Simulation summary

| formula | case | theory | remark | ΔΔE_ads vs. clean surface (positive = weaker binding) [eV] |
|---|---|---|---|---|
| SiHCl3 on Co/Si-terminated CoSi(100) at an EtCp precoverage of 1.9 per nm² | 1.56 nm² surface supercell | optB88-vdW//rev-vdW-DF2 | the same calculation in rev-vdW-DF2 missed its lab check on clean surfaces; it may split as it lands; a pose with a barely broken bond is lower; an adsorbed state may be short-lived; the clean surface's cell may differ in width; it binds differently on the clean surface | 0.45 |
| HF adsorbed on Si-terminated Mo3Si(110) precovered with 8.9 F per nm² | 1.35 nm² cell | rev-vdW-DF2 | this method missed its lab check on clean surfaces; the surface itself rearranges; it binds differently on the clean surface | -0.64 |